DFT results

Within r²SCAN+rVV10, one Li atom on free-standing monolayer 1H-MoSe2 with O in place of one Se of the upper face (where it lands from below) (remark: this method missed its lab check) is found to have an out-of-plane position relative to the sheet centre plane of -3.18 angstrom.
Within r²SCAN+rVV10, one niobium atom on an unsupported 1H-phase WSe2 monolayer with one selenium vacancy on the upper side (at the first-order saddle point of the penetration path) (remark: the top is a crossing of two electronic states) is found to have an out-of-plane position relative to the sheet centre plane of -2.68 angstrom, a Bader charge on the Nb atom of 1.03 e, a r_min(Nb–Se) of 2.38 angstrom, a r_min(Nb–W) of 2.78 angstrom and an energy penalty for distorting the sheet of 2.62 eV.
one Re atom on free-standing monolayer 1H-WS2 with one S vacancy in the upper face (where it lands from below) was studied in r²SCAN+rVV10 (remark: this method missed its lab check), where its out-of-plane position relative to the sheet centre plane equals -1.54 angstrom.
Ga single atom + V_S(top) in free-standing 1T-PtS2 monolayer (at the first-order saddle point of the penetration path) was studied in r²SCAN+rVV10, where its out-of-plane position relative to the sheet centre plane equals 0.25 angstrom, its Bader charge on the Ga atom equals 1.02 e, its atomic moment of gallium by Hirshfeld analysis equals 0.03 μB, its total spin magnetic moment equals 1 μB, its r_min(Ga–Pt) equals 2.33 angstrom and its energy penalty for distorting the sheet equals 3.76 eV.
Within r²SCAN+rVV10, one S atom on defective freestanding ML h-BN (single V_N) (the relaxed defect's two sides differ, and one is called the upper, where it lands from above) is found to have a height above the sheet's mid-plane of 1.33 Å, a S Bader charge of -1.39 e, a magnetic moment in the PAW sphere of S of 0.05 μB, a shortest guest–sheet S–B distance of 1.90 angstrom, a maximum displacement of the membrane atoms of 0.81 angstrom and a net magnetic moment of 1 μB.
Within r²SCAN+rVV10, single Au atom on Se-deficient freestanding monolayer GaSe, one Se atom removed from the top surface (at the first-order saddle point of the penetration path) (remark: the highest hop lies on one face, not in the crossing) is found to have an out-of-plane position relative to the sheet centre plane of -3.68 angstrom, a Bader charge on the Au atom of 0.06 e, an atomic moment of gold by Hirshfeld analysis of 0.01 μB, a total spin magnetic moment of 1 μB, a r_min(Au–Se) of 2.45 angstrom and a r_min(Au–Ga) of 2.67 angstrom.
Within r²SCAN+rVV10, one Rh atom on free-standing monolayer 1H-MoS2 with two neighbouring S vacancies in the upper face (at the transition state for passing through) is found to have an out-of-plane position relative to the sheet centre plane of -1.91 angstrom, a Bader charge on the Rh atom of 0.19 e, an atomic moment of rhodium by Hirshfeld analysis of 0.35 μB, a total spin magnetic moment of 1 μB, a r_min(Rh–S) of 2.17 angstrom and a r_min(Rh–Mo) of 2.26 angstrom.
one Sn atom on suspended single-layer 1H-MoS2 with a pair of neighbouring V_S in the upper face (as adsorbed, incident from above) was studied in r²SCAN+rVV10 (remark: this method missed its lab check), where its out-of-plane position relative to the sheet centre plane equals 2.35 angstrom.
Mo single atom + V_S(top) in free-standing 1T-TiS2 monolayer (initial adsorption site, atom arriving from below) was studied in r²SCAN+rVV10 (remark: this method missed its lab check), where its out-of-plane position relative to the sheet centre plane equals -1.85 angstrom.
Within r²SCAN+rVV10, Co single atom + 21.8° 5/7 tilt GB (B-B bonds) in free-standing h-BN monolayer (at the first-order saddle point of the penetration path) is found to have an out-of-plane position relative to the sheet centre plane of 0.29 angstrom, a Bader charge on the Co atom of 0.35 e, an atomic moment of cobalt by Hirshfeld analysis of 1.02 μB, a total spin magnetic moment of 1 μB, a r_min(Co–N) of 1.74 angstrom and a r_min(Co–B) of 1.81 angstrom.
one Al atom on free-standing monolayer 1T-TiS2 with one S vacancy in the upper face (at the transition state for passing through) was studied in r²SCAN+rVV10, where its out-of-plane position relative to the sheet centre plane equals 0.65 angstrom, its Bader charge on the Al atom equals 1.80 e, its atomic moment of aluminum by Hirshfeld analysis equals 0.01 μB, its total spin magnetic moment equals 3 μB, its r_min(Al–S) equals 2.27 angstrom and its r_min(Al–Ti) equals 2.55 angstrom.
one Ag atom on suspended single-layer 1H-MoS2 with a pair of neighbouring V_S in the upper face (as adsorbed, incident from above) was studied in r²SCAN+rVV10 (remark: this method missed its lab check), where its out-of-plane position relative to the sheet centre plane equals 2.10 angstrom.
Within r²SCAN+rVV10, V single atom on defective free-standing 1H-WSe2 monolayer with one missing W atom (in its most strongly bound position) is found to have an out-of-plane position relative to the sheet centre plane of 0.00 angstrom, a Bader charge on the V atom of 1.32 e, an atomic moment of vanadium by Hirshfeld analysis of 0.38 μB, a total spin magnetic moment of 1 μB, a r_min(V–Se) of 2.47 angstrom and a r_min(V–W) of 3.26 angstrom.
Within r²SCAN+rVV10, one Na atom on free-standing monolayer 1H-MoSe2 with O in place of one Se of the upper face (where it lands from below) (remark: this method missed its lab check) is found to have an out-of-plane position relative to the sheet centre plane of -3.76 angstrom.
one Rh atom on substrate-free monolayer 1H-MoTe2 with an isolated O_Te point defect in the top Te sublayer (in its most strongly bound position) was studied in r²SCAN+rVV10, where its out-of-plane position relative to the sheet centre plane equals -0.08 angstrom, its Bader charge on the Rh atom equals -0.22 e, its atomic moment of rhodium by Hirshfeld analysis equals 0.04 μB, its total spin magnetic moment equals 1 μB, its r_min(Rh–O) equals 2.27 angstrom and its r_min(Rh–Mo) equals 2.44 angstrom.
an isolated C atom on unsupported monolayer WS2 (1H phase) with one upper-surface S vacancy (where it lands from above) was studied in r²SCAN+rVV10, where its height above the sheet's mid-plane equals 0.87 Å, its C Bader charge equals -0.98 e, its magnetic moment in the PAW sphere of C equals 0.00 μB, its shortest guest–sheet C–W distance equals 2.02 angstrom, its maximum displacement of the membrane atoms equals 0.06 angstrom and its net magnetic moment equals 0.00 μB.